Compound  System  Method  Remark  Surface segregation energy of a substitutional solute from bulk TiSi₂ onto the TiSi₂ fracture surface (< 0 when bound) [eV]
atom of nickel in place of silicon at the coherent boundary between the (001) face of C54 TiSi₂ and the O-terminated (0001) face of α-quartz SiO₂  solute density one per 0.59 nm², 1:1 coincidence cell, 0.1° rotation, SiO₂ strained by -2.9% and -3.4%, cell setting with a shortest and c longest  DFT (r2SCAN)  not checked against measurements; an idealized interface, with no sites tried inside the SiO2; the host has moments that may be an artifact; the conductor would break within itself first; the fracture surfaces are metastable; the bare oxygen-rich face may have a lower form  -1.77